Simulation summary

Crystal; Space group; Case; Theory; Result
chromium tantalate; I4₁md, No. 109; +2.4% (110) biaxial strain, out-of-plane dimension fixed; GGA-PBEsol; "average nearest-neighbor distance 1.971 Å; shortest Ta–X distance (X in the first shell) 1.941 Å; distance from Ta to its farthest first-shell neighbor 2.053 Å"
ordered Ti₀.₅Hf₀.₅O₂; Cmmm, No. 65; lattice fixed to that of GeHfO₄; GGA-PBE; "average nearest-neighbor distance 1.972 Å; mean bond length between the Ti site and its 6 nearest neighbours 1.972 Å"